With PBEsol ΔSCF on r²SCAN+rVV10 geometries, we obtain for a surface Ga atom (bonded to 3 N, and to O of the adsorbate; 0.1 Å above the adsorbate-free surface's top heavy atom) beside reacted H2O (split into OH (on Ga) and H (on N)) on clean GaN(101̄0) surface (coverage = 1.01/nm2) (remark: its lab check passed, but had no case like this; other products may be lower) a binding energy offset of the gallium 2p3/2 photoemission peak from the substrate's own peak of 0.14 eV.
Calculations on a surface Ga atom (bonded to 3 O, and to C of the adsorbate; 0.2 Å below the adsorbate-free surface's top heavy atom) beside reacted hexafluorobutadiene (split into F (on Ga) and C4F5 (on Ga and O)) on bare (010) β-Ga₂O₃ (coverage = 0.73/nm2) with r²SCAN ΔSCF on r²SCAN+rVV10 geometries (remark: its lab check passed, but had no case like this; the surface is metastable, as it has a lower form; other products may be lower) yield a binding energy offset of the gallium 2p3/2 photoemission peak from the substrate's own peak of -0.33 eV, an initial-state component of the Ga 2p3/2 binding energy shift with respect to the substrate line of -0.11 eV and a final-state contribution to the Ga 2p3/2 core-level shift relative to the substrate peak of -0.22 eV.